Relaxed structures from a DFT study of interstitial H near the interface of HfO2/SiO2 on Si(001)

They can include metastable forms and reference structures, such as a clean host or a free molecule. Learned potentials proposed many of the starting structures, and made any amorphous part.

A periodic cell (H5Hf33O130Si122, charge +1), relaxed in r2SCAN:
290
Lattice="10.8885 0 0 0 10.8885 0 1.0762 -0.3654 37.9438" pbc="T T T"
O 2.882 2.709 0.086
O 8.331 8.096 0.165
Si 4.047 3.845 0.317
Si 2.013 7.024 0.334
Si 9.476 9.249 0.262
Si 1.624 1.718 0.424
Si 4.112 9.362 0.393
Si 7.21 6.962 0.489
Si 7.534 1.777 0.563
Si 9.195 3.564 0.595
Si 0.26 8.123 1.524
Si 2.846 0.026 1.602
Si 5.694 2.757 1.649
Si 8.5 0.001 1.711
Si 3.025 5.455 1.713
Si 5.642 8.184 1.73
Si 0.12 2.755 1.842
Si 8.319 5.371 1.783
Si 4.284 1.359 2.969
Si 9.797 6.779 2.985
Si 1.542 9.511 2.985
Si 7.042 9.559 3.039
Si 1.569 4.147 3.069
Si 6.943 4.088 3.15
Si 4.351 6.793 3.117
Si 9.801 1.282 3.184
Si 5.642 0.013 4.38
Si 2.941 2.725 4.367
Si 8.365 2.693 4.432
Si 0.222 5.479 4.436
Si 2.924 8.177 4.378
Si 8.415 8.153 4.358
Si 5.655 5.453 4.521
Si 0.271 10.821 4.482
Si 1.619 1.358 5.78
Si 6.994 1.352 5.775
Si 4.263 4.069 5.793
Si 9.744 4.079 5.771
Si 1.579 6.835 5.776
Si 7.068 6.823 5.793
Si 4.296 9.53 5.758
Si 9.745 9.486 5.785
Si 8.374 -0.015 7.106
Si 0.226 2.716 7.125
Si 5.649 2.72 7.131
Si 2.921 5.46 7.127
Si 5.674 8.178 7.13
Si 2.963 0.007 7.154
Si 8.402 5.439 7.156
Si 0.216 8.149 7.156
Si 4.326 1.37 8.518
Si 9.727 1.35 8.471
Si 1.573 4.104 8.486
Si 7.008 4.073 8.493
Si 4.305 6.798 8.487
Si 9.754 6.798 8.531
Si 1.58 9.519 8.494
Si 7.038 9.536 8.498
Si 11.067 -0.03 9.827
Si 8.357 2.698 9.847
Si 2.967 2.775 9.833
Si 5.705 0.015 9.864
Si 5.659 5.437 9.858
Si 11.109 5.434 9.879
Si 2.961 8.171 9.852
Si 8.378 8.168 9.874
Si 1.573 1.372 11.071
Si 9.693 4.077 11.191
Si 1.594 6.812 11.215
Si 6.999 6.809 11.221
Si 4.363 9.528 11.194
Si 7.037 1.35 11.284
Si 4.327 4.096 11.271
Si 9.716 9.528 11.266
Si 2.977 0.079 12.403
Si 11.07 2.649 12.429
Si 2.974 5.507 12.604
Si 8.351 5.455 12.574
Si 5.689 8.176 12.629
Si 11.12 8.166 12.579
Si 8.339 -0.046 12.696
Si 5.688 2.721 12.657
Si 1.536 4.034 13.709
Si 1.678 9.601 13.749
Si 4.29 1.305 13.934
Si 9.796 1.32 13.928
Si 9.742 6.81 13.936
Si 7.024 4.115 14.027
Si 4.261 6.913 14.046
Si 7.009 9.477 14.156
Si 2.631 2.511 15.064
Si 10.948 5.177 15.075
Si 0.568 0.181 15.166
Si 8.74 2.966 15.187
Si 3.288 8.766 15.225
Si 5.102 10.394 15.246
Si 5.86 5.762 15.308
Si 8.245 7.843 15.46
O 1.579 1.385 15.622
O 9.856 4.079 15.692
O 7.068 6.758 15.776
H 0.851 5.803 16.158
O 3.061 3.338 16.401
O 8.182 2.191 16.517
H 5.377 -0.063 16.648
O 11.203 10.243 16.569
O 5.114 5.404 16.717
O 2.497 8.644 16.695
O 8.912 8.107 16.953
Si 1.289 9.356 17.534
Si 2.591 3.389 17.945
O 6.473 3.549 17.907
Si 7.861 2.722 18.006
O 10.025 5.919 17.989
O 1.066 3.98 18.078
Si 5.309 4.65 18.118
Si 9.789 7.512 18.188
O 11.229 8.246 18.236
O 9.22 3.478 18.516
O 2.681 1.904 18.559
O 3.823 4.216 18.639
Si 10.499 4.501 18.633
O 1.965 10.258 18.701
O 7.459 1.505 18.97
O 5.939 5.58 19.293
Si 2.064 0.769 19.505
O 9.011 7.751 19.63
O 11.451 1.293 19.876
O 6.666 10.082 19.988
O 10.725 4.758 20.211
Si 7.532 0.558 20.255
O 9.125 0.264 20.465
Si 6.374 5.194 20.802
O 2.924 0.6 20.866
Si 10.397 1.047 21.046
O 7.822 4.551 21.099
Si 9.195 8.004 21.22
Hf 5.99 8.804 21.299
O 5.274 4.159 21.438
O 6.36 6.667 21.511
O 7.064 1.229 21.644
O 10.35 8.975 21.612
O 3.246 5.771 21.672
Hf 9.718 4.484 21.808
O 10.034 2.43 21.901
O 4.14 8.246 21.926
O 7.843 8.571 22.046
O 9.326 6.596 22.082
O 2.826 3.16 22.165
Si 3.877 4.372 22.186
O 1.539 7.706 22.171
O 11.073 0.305 22.327
Si 3.002 7.192 22.386
O 5.391 10.282 22.572
Hf 3.127 1.049 22.767
O 11.287 4.837 23.148
Hf 0.689 9.253 23.13
Hf 7.574 6.645 23.315
O 2.582 9.976 23.301
Hf 6.56 0.862 23.52
O 4.879 1.964 23.576
O 1.589 1.832 23.755
O 6.459 5.021 23.813
Hf 10.427 1.558 23.933
O 3.832 4.599 23.85
O 8.397 1.99 24.004
O 8.852 4.882 23.955
O 5.872 7.62 24.045
O 3.333 7.203 24.068
Hf 4.437 9.197 24.118
Hf 1.835 3.845 24.166
Hf 10.425 6.055 24.721
O 11.464 7.849 24.68
O 10.624 10.621 24.725
O 8.722 7.468 24.778
O 6.213 10.154 24.886
Hf 7.501 3.619 24.991
Hf 5.028 5.931 24.973
O 3.714 0.352 25.082
O 10.977 3.093 25.248
O 6.56 1.68 25.542
O 1.366 5.493 25.48
Hf 4.525 2.225 25.711
O 2.696 3.04 25.92
O 5.591 4.03 25.912
Hf 2.153 7.322 26.023
O 3.706 8.779 26.036
O 6.686 6.301 26.319
O 3.758 6 26.529
O 8.603 9.78 26.515
O 9.779 6.016 26.603
Hf 6.827 -0.226 26.733
Hf 8.294 7.6 26.764
Hf 10.522 10.439 26.773
O 1.44 0.794 26.851
O 7.983 3.773 26.895
O 1.273 9.13 26.884
Hf 3.013 10.493 26.894
O 9.91 1.471 27.023
Hf 0.911 2.737 27.125
O 4.653 0.941 27.373
O 6.483 8.843 27.546
Hf 6.499 4.937 27.855
O 9.97 7.951 28.024
O 1.969 6.914 28.111
O 7.241 1.156 28.181
O 10.366 3.931 28.2
Hf 8.855 2.511 28.356
O 4.885 3.682 28.39
O 2.179 3.816 28.36
Hf 3.384 5.458 28.494
O 8.011 6.181 28.54
Hf 9.943 5.877 28.738
O 5.209 6.4 28.851
O 2.748 9.754 28.879
O 10.581 10.35 28.865
Hf 11.706 8.533 28.979
Hf 5.568 1.916 29.164
O 0.877 1.868 29.336
O 7.263 3.483 29.394
Hf 5.747 8.337 29.359
O 5.396 10.522 29.648
O 3.72 1.556 29.947
O 11.071 6.949 30.119
Hf 2.283 2.933 30.194
O 9.249 1.917 30.262
O 7.349 8.205 30.358
O 3.101 4.931 30.45
Hf 3.613 10.386 30.508
Hf 10.841 0.5 30.576
O 9.516 4.694 30.747
O 4.406 8.499 30.879
O 11.748 9.41 30.888
O 5.744 2.668 31.228
Hf 7.903 3.307 31.36
O 1.921 0.918 31.618
O 1.056 3.781 31.634
Si 7.658 8.453 31.921
Si 10.549 4.546 31.97
O 7.074 4.988 32.07
Hf 11.101 7.939 32.145
O 2.376 7.312 32.202
O 9.122 7.911 32.203
O 9.806 0.136 32.264
O 7.384 10.003 32.258
Hf 2.445 5.349 32.373
O 3.432 3.371 32.51
O 7.698 1.743 32.564
Si 4.929 2.569 32.603
O 11.197 5.878 32.615
O 3.191 9.859 32.674
O 6.461 7.646 32.768
Si 8.324 0.293 32.888
O 4.287 1.102 32.877
O 4.709 5.981 32.908
Si 2.74 0.487 32.983
Hf 4.082 8 32.953
O 9.763 3.598 33.059
Si 6.359 5.982 33.089
H 3.119 3.248 33.441
O 5.534 3.29 33.918
O 11.174 8.759 33.934
O 1.942 0.801 34.312
O 2.435 5.207 34.34
O 8.175 0.093 34.503
O 7.16 5.875 34.501
Si 9.958 3.441 34.731
O 3.399 7.617 34.771
O 11.492 2.88 35.062
O 8.752 2.508 35.226
O 9.248 7.472 35.224
O 3.464 2.603 35.261
O 9.608 4.917 35.264
Si 5.121 2.803 35.447
Si 2.432 6.442 35.4
Si 10.744 8.142 35.361
Si 1.937 1.96 35.461
Si 8.464 6.074 35.473
Si 7.789 1.237 35.577
O 6.166 1.549 35.606
O 11.811 6.964 35.666
O 5.437 3.835 36.65
O 10.822 9.209 36.604
O 1.889 1.259 36.903
O 2.865 5.874 36.855
O 8.202 0.757 37.045
O 7.849 5.996 36.967
H 5.836 9.574 37.126
H 10.737 3.615 37.198
O 4.112 7.859 37.84

A periodic cell (H5Hf33O130Si122, charge -1), relaxed in r2SCAN:
290
Lattice="10.8885 0 0 0 10.8885 0 1.0762 -0.3654 37.9438" pbc="T T T"
O 2.836 2.697 0.186
Si 4.027 3.808 0.245
O 8.309 8.078 0.207
Si 9.456 9.232 0.246
Si 2.003 7.016 0.35
Si 1.566 1.7 0.409
Si 4.1 9.362 0.404
Si 7.525 1.769 0.536
Si 7.2 6.922 0.472
Si 9.197 3.55 0.582
Si 0.243 8.116 1.523
Si 2.819 0.024 1.599
Si 5.679 2.747 1.619
Si 8.487 -0.008 1.697
Si 3.036 5.43 1.689
Si 5.633 8.16 1.719
Si 8.313 5.348 1.781
Si 0.097 2.737 1.858
Si 4.274 1.349 2.953
Si 9.786 6.765 2.98
Si 1.529 9.499 2.983
Si 7.033 9.543 3.024
Si 1.566 4.135 3.053
Si 6.925 4.068 3.136
Si 4.34 6.774 3.106
Si 9.777 1.266 3.187
Si 5.63 -0.001 4.365
Si 2.933 2.713 4.356
Si 8.343 2.678 4.43
Si 0.219 5.465 4.425
Si 8.405 8.141 4.35
Si 2.912 8.159 4.37
Si 5.646 5.439 4.512
Si 0.257 10.809 4.479
Si 4.285 9.517 5.747
Si 1.609 1.349 5.771
Si 6.977 1.335 5.772
Si 4.252 4.057 5.787
Si 9.734 4.067 5.759
Si 1.568 6.821 5.772
Si 7.058 6.811 5.786
Si 9.733 9.473 5.782
Si 2.952 -0.004 7.146
Si 8.362 -0.027 7.104
Si 0.216 2.705 7.118
Si 5.635 2.707 7.127
Si 2.911 5.448 7.123
Si 8.394 5.428 7.149
Si 5.663 8.167 7.123
Si 0.205 8.137 7.153
Si 9.717 1.34 8.466
Si 4.312 1.359 8.515
Si 1.561 4.094 8.483
Si 6.999 4.062 8.487
Si 4.295 6.789 8.482
Si 9.743 6.786 8.528
Si 1.57 9.509 8.489
Si 7.027 9.524 8.495
Si 11.058 -0.039 9.823
Si 8.348 2.689 9.843
Si 2.954 2.765 9.831
Si 2.952 8.163 9.848
Si 5.694 0.006 9.861
Si 5.65 5.427 9.854
Si 11.098 5.424 9.878
Si 8.368 8.157 9.873
Si 1.561 1.363 11.072
Si 9.682 4.067 11.192
Si 1.585 6.805 11.212
Si 6.988 6.798 11.221
Si 4.352 9.521 11.194
Si 7.027 1.343 11.282
Si 4.317 4.088 11.268
Si 9.707 9.52 11.262
Si 2.967 0.072 12.403
Si 11.059 2.641 12.432
Si 8.339 5.445 12.577
Si 2.966 5.502 12.602
Si 5.679 8.168 12.629
Si 11.112 8.159 12.577
Si 8.331 -0.053 12.694
Si 5.679 2.715 12.657
Si 1.528 4.029 13.708
Si 1.668 9.596 13.75
Si 4.279 1.302 13.935
Si 9.783 1.312 13.93
Si 9.734 6.803 13.933
Si 7.011 4.108 14.035
Si 4.252 6.909 14.049
Si 7.002 9.469 14.154
Si 2.623 2.513 15.071
Si 10.94 5.172 15.075
Si 0.558 0.175 15.169
Si 8.727 2.955 15.197
Si 3.278 8.766 15.229
Si 5.096 10.39 15.243
Si 5.847 5.759 15.316
Si 8.244 7.838 15.463
O 1.569 1.383 15.609
O 9.846 4.072 15.675
O 7.064 6.753 15.764
H 0.846 5.799 16.153
O 3.046 3.341 16.402
O 8.18 2.181 16.526
H 5.375 -0.067 16.643
O 11.199 10.242 16.568
O 5.097 5.42 16.721
O 2.493 8.655 16.696
O 8.914 8.104 16.944
Si 1.286 9.365 17.549
O 6.48 3.576 17.866
Si 7.855 2.731 18.018
Si 2.586 3.393 17.957
O 10.021 5.921 17.977
O 1.064 3.993 18.076
Si 5.313 4.665 18.129
Si 9.784 7.512 18.198
O 11.228 8.243 18.224
O 9.224 3.481 18.5
O 2.673 1.903 18.552
O 3.826 4.216 18.634
Si 10.497 4.511 18.654
O 1.961 10.273 18.701
O 7.419 1.528 18.976
O 5.948 5.594 19.287
Si 2.064 0.78 19.53
O 9.004 7.767 19.62
O 11.45 1.304 19.88
O 6.653 10.097 19.997
O 10.723 4.779 20.216
Si 7.522 0.568 20.264
O 9.124 0.296 20.42
Si 6.397 5.231 20.809
O 2.932 0.617 20.873
Si 10.383 1.071 21.05
O 7.838 4.562 21.06
Si 9.202 8.034 21.218
O 5.289 4.204 21.436
Hf 5.984 8.845 21.356
O 6.404 6.708 21.496
O 10.383 8.991 21.557
O 7.079 1.239 21.653
O 3.246 5.799 21.657
Hf 9.718 4.505 21.838
O 4.123 8.262 21.758
O 10.031 2.46 21.882
O 9.326 6.622 22.066
O 7.875 8.62 22.055
O 2.868 3.182 22.165
Si 3.893 4.416 22.192
O 1.542 7.729 22.156
O 11.03 0.317 22.329
Si 3.019 7.241 22.346
O 5.35 10.339 22.595
Hf 3.168 1.068 22.792
O 11.298 4.854 23.133
Hf 0.693 9.275 23.12
Hf 7.597 6.702 23.336
O 2.589 9.991 23.285
Hf 6.583 0.895 23.548
O 4.909 2.009 23.587
O 1.598 1.845 23.715
O 3.843 4.664 23.843
O 6.481 5.073 23.805
O 8.869 4.914 23.938
Hf 10.441 1.581 23.96
O 8.416 2.03 23.994
O 3.369 7.292 24.021
O 5.882 7.692 23.996
Hf 1.854 3.867 24.164
Hf 4.429 9.277 24.183
Hf 10.44 6.078 24.732
O 11.466 7.881 24.663
O 10.646 10.64 24.719
O 8.742 7.504 24.787
O 6.255 10.192 24.889
Hf 7.501 3.657 25.007
Hf 5.051 5.983 24.971
O 3.743 0.359 25.063
O 11.012 3.118 25.241
O 1.394 5.53 25.446
O 6.593 1.724 25.537
Hf 4.549 2.235 25.724
O 2.728 3.047 25.873
O 5.588 4.059 25.906
Hf 2.166 7.364 26.011
O 3.736 8.819 26.072
O 6.705 6.331 26.308
O 3.765 6.072 26.482
O 8.626 9.806 26.523
O 9.803 6.043 26.6
Hf 6.845 -0.2 26.761
O 1.486 0.815 26.832
Hf 8.312 7.634 26.795
Hf 10.545 10.468 26.783
O 8.003 3.812 26.888
O 1.305 9.166 26.879
O 9.934 1.498 27.002
Hf 3.033 10.505 26.99
Hf 0.951 2.752 27.155
O 4.723 0.927 27.343
O 6.503 8.878 27.565
Hf 6.524 4.973 27.895
O 9.985 7.977 28.027
O 1.963 6.956 28.052
O 7.294 1.186 28.171
O 10.399 3.966 28.177
O 2.262 3.839 28.275
Hf 8.897 2.544 28.373
O 4.924 3.739 28.449
Hf 3.4 5.524 28.484
O 8.035 6.225 28.538
Hf 9.967 5.89 28.753
O 5.225 6.466 28.835
O 10.638 10.375 28.837
O 2.782 9.804 28.943
Hf 0.846 8.549 28.988
Hf 5.617 1.915 29.189
O 0.898 1.933 29.285
O 7.336 3.54 29.382
Hf 5.732 8.424 29.404
O 5.442 10.577 29.685
O 3.724 1.583 29.83
O 11.092 6.939 30.098
Hf 2.346 3.023 30.155
O 9.27 1.916 30.261
O 2.836 5.202 30.336
O 7.348 8.223 30.363
Hf 10.905 0.515 30.565
Hf 3.642 10.499 30.647
O 9.563 4.683 30.751
O 4.42 8.564 30.937
O 11.698 9.363 30.879
O 5.928 2.49 31.189
Hf 7.95 3.274 31.395
O 1.886 0.83 31.489
O 1.099 3.711 31.649
O 3.643 3.49 31.896
Si 7.697 8.42 31.93
Si 10.616 4.51 31.963
O 7.035 4.936 32.083
Hf 11.139 7.863 32.133
O 2.376 7.248 32.248
O 9.151 7.835 32.176
O 9.896 0.134 32.263
O 7.479 9.979 32.278
Si 4.847 2.568 32.419
Hf 2.596 5.216 32.445
O 4.265 1.055 32.609
O 7.827 1.736 32.645
O 11.248 5.823 32.632
O 3.12 9.935 32.693
O 6.512 7.62 32.778
Si 8.422 0.266 32.9
O 4.695 6.009 32.944
Si 2.606 0.697 33.045
O 9.79 3.571 33.047
Hf 3.957 8.092 32.978
Si 6.344 5.974 33.087
H 2.3 2.162 33.309
O 5.374 3.211 33.825
O 11.153 8.683 33.934
O 2.429 5.18 34.411
O 8.29 0.037 34.523
O 1.946 0.35 34.526
O 7.165 5.814 34.503
Si 9.995 3.37 34.707
O 3.364 7.625 34.834
O 11.474 2.715 35.057
O 8.76 2.492 35.244
Si 5.081 2.675 35.349
O 9.642 4.854 35.265
O 9.238 7.414 35.254
Si 1.931 1.74 35.391
O 3.493 2.319 35.389
Si 2.417 6.432 35.429
Si 10.73 8.097 35.358
Si 7.82 1.2 35.535
O 6.204 1.485 35.507
Si 8.479 5.996 35.452
O 11.796 6.943 35.748
O 5.408 3.713 36.582
O 10.774 9.186 36.601
O 2.859 5.859 36.895
O 8.174 0.742 37.042
O 1.794 1.238 36.953
O 7.871 5.923 36.968
H 5.829 9.573 37.142
H 10.776 3.616 37.206
O 4.098 7.858 37.877

A periodic cell (H5Hf33O130Si122, charge -1), relaxed in r2SCAN:
290
Lattice="10.8885 0 0 0 10.8885 0 1.0762 -0.3654 37.9438" pbc="T T T"
O 2.953 2.647 0.239
O 8.379 7.995 0.203
Si 9.478 9.195 0.248
Si 4.109 3.796 0.321
Si 2.049 6.985 0.347
Si 7.286 6.814 0.425
Si 4.176 9.307 0.438
Si 1.764 1.562 0.511
Si 7.547 1.701 0.59
Si 9.204 3.502 0.663
Si 0.285 8.083 1.522
Si 5.737 2.713 1.69
Si 3.065 5.402 1.716
Si 5.712 8.063 1.693
Si 2.954 10.828 1.728
Si 8.524 10.819 1.733
Si 0.177 2.662 1.812
Si 8.34 5.296 1.864
Si 4.358 1.314 3.038
Si 9.834 6.733 3.002
Si 1.569 9.437 3.024
Si 7.071 9.469 3.036
Si 1.601 4.077 3.056
Si 4.388 6.734 3.119
Si 9.836 1.229 3.186
Si 6.956 4.031 3.213
Si 2.97 2.676 4.39
Si 0.261 5.413 4.436
Si 2.96 8.107 4.4
Si 8.449 8.094 4.377
Si 5.698 10.824 4.407
Si 8.402 2.631 4.455
Si 0.298 10.77 4.499
Si 5.664 5.402 4.557
Si 1.645 1.307 5.796
Si 7.039 1.284 5.8
Si 4.278 4.017 5.826
Si 9.778 4.026 5.784
Si 1.612 6.764 5.79
Si 7.094 6.77 5.812
Si 9.773 9.434 5.803
Si 4.325 9.472 5.777
Si 0.254 2.664 7.144
Si 5.676 2.659 7.141
Si 8.41 10.816 7.138
Si 2.989 -0.046 7.168
Si 2.942 5.404 7.161
Si 8.429 5.383 7.169
Si 0.245 8.09 7.163
Si 5.701 8.125 7.152
Si 4.348 1.32 8.532
Si 9.756 1.301 8.493
Si 7.032 4.019 8.503
Si 1.591 4.051 8.513
Si 4.329 6.749 8.508
Si 9.777 6.747 8.542
Si 1.603 9.466 8.504
Si 7.061 9.485 8.52
Si 11.094 -0.082 9.843
Si 5.725 -0.031 9.879
Si 8.378 2.648 9.862
Si 2.989 2.723 9.852
Si 5.682 5.383 9.872
Si 11.125 5.385 9.898
Si 2.982 8.124 9.866
Si 8.401 8.116 9.89
Si 1.593 1.323 11.091
Si 9.706 4.03 11.208
Si 1.611 6.767 11.227
Si 7.017 6.759 11.235
Si 4.378 9.488 11.206
Si 7.054 1.306 11.299
Si 4.347 4.05 11.287
Si 9.736 9.48 11.28
Si 2.997 0.035 12.424
Si 11.083 2.602 12.442
Si 8.363 5.407 12.592
Si 2.991 5.465 12.614
Si 5.702 8.135 12.633
Si 11.138 8.119 12.594
Si 8.356 -0.091 12.705
Si 5.706 2.677 12.676
Si 1.547 3.995 13.714
Si 1.69 9.56 13.765
Si 9.801 1.279 13.941
Si 9.754 6.766 13.946
Si 4.304 1.269 13.956
Si 7.03 4.077 14.051
Si 4.27 6.885 14.05
Si 7.019 9.435 14.158
Si 2.639 2.48 15.078
Si 10.962 5.135 15.086
Si 0.574 0.141 15.175
Si 8.745 2.922 15.208
Si 3.297 8.736 15.247
Si 5.858 5.735 15.316
Si 5.12 10.355 15.26
Si 8.255 7.806 15.462
O 1.587 1.346 15.615
O 9.871 4.032 15.687
O 7.079 6.72 15.778
H 0.873 5.762 16.161
O 3.042 3.317 16.408
O 8.188 2.152 16.536
O 11.211 10.21 16.574
H 5.408 -0.109 16.66
O 5.072 5.411 16.705
O 2.512 8.631 16.715
O 8.926 8.098 16.935
Si 1.296 9.337 17.56
O 6.477 3.584 17.827
Si 7.84 2.727 18.014
Si 2.574 3.372 17.96
O 10.013 5.905 17.955
O 1.053 3.975 18.08
Si 5.295 4.654 18.11
Si 9.786 7.495 18.188
O 11.237 8.212 18.227
O 9.209 3.473 18.504
O 2.655 1.884 18.555
O 3.817 4.196 18.629
Si 10.485 4.501 18.647
O 1.955 10.252 18.715
O 7.37 1.55 18.986
O 5.923 5.589 19.266
Si 2.043 0.765 19.537
O 8.993 7.753 19.6
O 11.426 1.287 19.877
O 6.61 10.112 19.981
O 10.7 4.787 20.207
Si 7.486 0.576 20.262
O 9.089 0.3 20.395
Si 6.351 5.237 20.793
O 2.906 0.615 20.882
Si 10.344 1.072 21.037
O 7.794 4.576 21.052
Si 9.179 8.038 21.196
Hf 5.946 8.859 21.339
O 5.245 4.212 21.423
O 6.351 6.719 21.467
O 10.353 9.004 21.534
O 3.211 5.808 21.644
O 7.058 1.237 21.659
Hf 9.676 4.505 21.817
O 4.082 8.283 21.768
O 9.985 2.465 21.858
O 7.84 8.621 22.014
O 9.303 6.63 22.052
O 1.5 7.739 22.143
O 2.825 3.19 22.151
Si 3.851 4.422 22.185
O 10.974 0.326 22.329
Si 2.976 7.248 22.334
O 5.326 10.354 22.58
Hf 3.131 1.092 22.797
O 11.251 4.854 23.11
Hf 0.655 9.295 23.105
Hf 7.549 6.709 23.297
O 2.547 10.005 23.274
Hf 6.542 0.911 23.554
O 4.879 2.038 23.58
O 1.549 1.86 23.702
O 3.794 4.666 23.836
O 6.423 5.091 23.786
O 8.816 4.935 23.908
Hf 10.392 1.589 23.956
O 8.369 2.052 23.989
O 3.326 7.287 24.008
O 5.838 7.714 23.955
Hf 4.392 9.275 24.141
Hf 1.798 3.881 24.157
O 11.429 7.912 24.642
O 10.599 -0.23 24.73
Hf 10.394 6.123 24.67
O 8.689 7.555 24.719
O 6.162 10.226 24.904
O 3.673 0.415 25.031
Hf 7.457 3.689 24.986
Hf 4.998 6.011 24.955
O 10.964 3.117 25.229
O 1.337 5.556 25.412
O 6.545 1.756 25.542
Hf 4.505 2.292 25.719
O 2.673 3.08 25.881
O 5.544 4.099 25.896
Hf 2.114 7.381 25.998
O 3.684 8.837 26.022
O 6.639 6.383 26.265
O 3.715 6.091 26.484
O 9.74 6.097 26.518
O 8.528 9.888 26.471
Hf 8.251 7.701 26.727
Hf 6.757 -0.137 26.781
O 1.403 0.832 26.832
O 1.27 9.203 26.839
Hf 10.455 10.467 26.793
O 7.953 3.873 26.862
Hf 2.975 10.551 26.888
O 9.864 1.51 27.046
Hf 0.895 2.778 27.15
O 4.645 0.979 27.337
O 6.46 8.914 27.566
Hf 6.479 5.03 27.871
O 9.969 8.116 27.88
O 1.871 6.944 28.034
O 10.368 4.008 28.064
O 7.211 1.241 28.198
O 2.201 3.856 28.315
Hf 8.838 2.627 28.366
O 4.847 3.776 28.41
O 8.007 6.326 28.441
Hf 3.346 5.527 28.483
Hf 9.961 5.984 28.649
O 5.18 6.483 28.821
O 2.773 9.779 28.838
Hf 0.834 8.637 28.942
O 10.587 10.421 28.874
Hf 5.538 1.998 29.209
O 0.875 1.949 29.309
O 7.224 3.576 29.347
Hf 5.724 8.418 29.398
O 5.355 10.568 29.669
O 3.656 1.589 29.886
O 11.016 7.119 30.048
O 9.24 1.995 30.241
Hf 2.274 3.049 30.209
O 9.528 4.909 30.384
O 2.86 5.179 30.377
O 7.321 8.273 30.399
Hf 3.55 10.439 30.53
Hf 10.847 0.599 30.569
O 4.366 8.546 30.906
O 0.967 9.486 30.855
O 5.733 2.605 31.232
Hf 7.849 3.352 31.402
O 1.868 0.97 31.634
O 11.761 3.805 31.563
Si 10.371 4.687 31.75
O 6.871 5.061 31.884
Si 7.671 8.489 31.964
O 3.373 3.46 32.124
Hf 11.138 7.999 32.099
O 9.811 0.127 32.211
O 9.16 7.989 32.187
O 2.346 7.274 32.256
O 7.385 10.028 32.346
Hf 2.313 5.249 32.423
Si 4.735 2.695 32.523
O 11.129 5.938 32.479
O 7.726 1.763 32.61
O 9.273 3.981 32.652
O 3.152 9.91 32.7
O 6.519 7.655 32.827
Si 8.361 0.327 32.9
O 4.194 1.195 32.875
Si 2.687 0.549 33.005
O 4.722 6.041 33.049
Hf 4.019 7.984 32.968
Si 6.377 5.987 33.073
H 10.728 2.741 33.694
O 5.402 3.355 33.864
O 11.213 8.725 33.95
O 1.907 0.846 34.358
O 2.337 5.247 34.388
O 7.319 5.727 34.405
O 8.361 0.123 34.529
O 3.371 7.666 34.833
Si 10.336 3.233 34.999
O 9.85 4.789 35.202
O 9.317 7.35 35.199
Si 5.224 2.79 35.397
Si 8.635 5.884 35.373
Si 2.434 6.471 35.437
Si 10.758 8.114 35.359
O 6.362 1.63 35.514
O 3.644 2.398 35.465
O 9.004 2.458 35.536
Si 7.95 1.234 35.619
Si 2.143 1.8 35.659
O 11.782 2.833 35.769
O 11.846 7.015 35.826
O 10.735 9.206 36.604
O 5.508 3.779 36.677
O 8.036 5.8 36.906
O 2.924 5.856 36.872
O 2.195 0.854 36.985
O 8.155 0.648 37.115
H 5.869 9.56 37.18
H 10.622 3.81 37.352
O 4.136 7.844 37.904
